Computed values

amorphous InGaZnO4, O atom (bonded to 2 In, 1 Ga and 1 Zn; 3.67 Å from the defect) at interstitial H (charge +1; as a hydroxyl; nearest metals Zn at 2.3 Å, In at 2.5 Å, Zn at 2.6 Å, Ga at 2.6 Å and Zn at 2.8 Å) / DFT-r2SCAN (remark: such values missed their lab check; a learned potential made the glass) / nuclear quadrupole coupling constant C_Q of ¹⁷O 3.33 MHz / asymmetry parameter η of the electric field gradient tensor 0.49